crystal & symmetry & system & functional & result & measured \\
\hline
ZrIn intermetallic & P4/mmm & - & phonons alone in r2SCAN, at 300 K & electron mean free path λ at 300 K (r2SCAN, with any SOC correction) 8.8 nm; phonon-limited electrical resistivity at 300 K (r2SCAN, including any spin-orbit correction) 14.90 uOhm cm & - \\
hafnium tantalum nitride (HfTa$_{2}$N) & P4/nmm & - & DFT-PBEsol & formation enthalpy -0.9 eV atom⁻¹ & - \\
indium(I) sulfide & R-3m & (10-14) face & r2SCAN+rVV10 & work function 3.8 eV & - \\
yttrium chromium boride (YCrB$_{4}$) & Pbam & - & revTPSS & ρ 5.30 g/cm³; total density of states (TDOS) at E$_{F}$ 0.02 per eV per atom & density 5.14 g/cm³ (YCrB4 type) \\
indium tantalum selenide (InTaSe$_{2}$) & P-6m2 & - & r2SCAN+rVV10 & bulk modulus B 54 GPa & - \\
calcium zinc oxide (Ca$_{4}$ZnO$_{5}$) & I4 & - & DFT-HSE06 & calculated band gap 4.9 eV & - \\
tungsten cobalt boride (WCoB) & Pnma & - & DFT-r2SCAN & bandwidth of hyperbolic dispersion 0.00 eV; chroma in the L*a*b* color space 5; L* 80.7; CIE a* -1; b* 5; lowest principal plasma energy 1.65 eV & - \\
iron cobalt germanide (Fe$_{8}$Co$_{2}$Ge) & C2/m & - & Meep, on r2SCAN & wire-grid polarizer extinction ratio at 193 nm 16.6 dB; TM transmittance of the wire-grid polarizer at 193 nm 26 % & - \\